Computed values

Formula  Space group  Case  Theory  Remark  Result
CsRbV2N4  F-43m  -  PBEsol  doubtful  static dielectric constant 63.0
hexagonal Al₅Co₂  P6₃/mmc, no. 194  As_Co (12-fold site), 1 of 8 replaced  AM05  doubtful: it includes the strain energy of another functional's geometry  substitution energy 3.20 eV
tetragonal AuPd₂La₅  I4/mcm, no. 140  neutral V_Pd, 32-site supercell, all Δμ = 0 relative to the elemental phases  HSE06  doubtful: it includes the strain energy of another functional's geometry  formation energy 2.43 eV
tetradymite (Bi₂Te₂S)  R3̄m, no. 166  Sb_Bi, 1 of 14 replaced  rVV10  -  substitution energy 0.29 eV